Gd2CoGa8 [P4/mmm] by r²SCAN -> elastic modulus c<sub>11</sub> 168 GPa, elastic modulus c<sub>12</sub> 41.3 GPa, elastic modulus c<sub>13</sub> 45.0 GPa, elastic modulus c<sub>33</sub> 162 GPa, elastic modulus c<sub>44</sub> 51.2 GPa, elastic modulus c<sub>66</sub> 52.9 GPa
monoclinic AsLa<sub>6</sub>P<sub>3</sub>S<sub>2</sub> [C2/m] by r2SCAN+rVV10 -> elastic modulus c<sub>44</sub> 77.2 GPa, elastic modulus c<sub>55</sub> 39.7 GPa, elastic modulus c<sub>66</sub> 35.2 GPa, elastic modulus c<sub>15</sub> 19.6 GPa, elastic modulus c<sub>25</sub> -10.3 GPa, elastic modulus c<sub>35</sub> -8.3 GPa
tetragonal Cu<sub>3</sub>SiSr [P4/nmm] by r²SCAN -> orbital-resolved DOS at E<sub>F</sub> for Sr 4d (eV⁻¹ per Sr atom) 0.83, orbital-resolved DOS at E<sub>F</sub> for Cu 3d (eV⁻¹ per Cu atom) 0.067, orbital-resolved DOS at E<sub>F</sub> for Si 3p (eV⁻¹ per Si atom) 0.30
orthorhombic lead bismuth niobate by r2SCAN shifted to the HSE06 gap -> zero-frequency electronic refractive index 2.34, high-frequency relative permittivity 5.49, n(589 nm) 2.43, long-wavelength birefringence 0.033, birefringence at 589 nm 0.038, Abbe no. 22